Formula  Functional  Remark  Areal density of electrons transferred to the electrode (Bader) [per nm²]
stack of orthorhombic Hf0.5Zr0.5O2 between TiN(111) electrodes with 5.6 more O per nm²  r2SCAN  one small model of the interface  -9.83
stack of amorphous Al2O3 between Mo(110) electrodes with 6.2 extra O atoms/nm²  PBEsol  one small model of the interface  -7.19
a stack of orthorhombic Hf0.5Zr0.5O2 between W(001) electrodes with 6.0 more O per nm²  r2SCAN  one small model of the interface  -7.37
Ti3AlC(001)/amorphous HfO2/Ti3AlC(001) MIM structure  LAK  one small model of the interface  -3.08
TaN(001)/a-SiO2/TaN(001) stack with 4.0 additional O atoms per nm²  LAK  one small model of the interface  -5.05